Calculated properties

crystal  case  functional  remark  segregation energy at the most stable site, relative to a substitutional site in bulk NiSi (negative = favorable segregation) [eV]
Al on the Si site at the (011) twin boundary in MnP-type NiSi  solute concentration at the boundary of 1 atom/0.66 nm²  DFT-PBEsol  not checked against measurements  0.07